Computed values

With r²SCAN, we obtain for Sn2NiLa8 (C2/m) an electron occupation of the 5d subshell per lanthanum atom of 2.3, a mean energy of the filled lanthanum 5d states measured from the Fermi level of -1.43 eV, an electron occupation of the 4f subshell per lanthanum atom of 0.2, a mean energy of the filled lanthanum 4f states measured from the Fermi level of -1.12 eV, an electron occupation of the 3d subshell per nickel atom of 8.8 and a mean energy of the filled nickel 3d states measured from the Fermi level of -2.24 eV.